Computed values

Task: estimate the r2SCAN result for Ti2GeC MAX phase (space group P63/mmc).
Answer: elongation of the Wulff shape 1.36, flatness of the equilibrium crystal shape 1, fraction of the Wulff shape covered by the predominant {hkl} family 48.1 %, Wulff-shape surface energy Σγ_hkl A_hkl/ΣA_hkl 2.09 J/m2, E_form (5 nm NP) -0.666 eV per atom and Wadell sphericity of the Wulff polyhedron 0.93

Q: What does PBE0 give for Zr7TiV16O56 (space group R-3)?
A: The atomic volume is 17.3 Å³ per atom.

Task: estimate the r2SCAN result for the cubic SrMg3Zn12S16 (211) surface (space group #217).
Answer: surface energy σ 0.68 J/m2

Q: What does r2SCAN give for Ba2SiSe2S2 (space group P21/m)?
A: The ΔH_f is -1.82 eV per atom.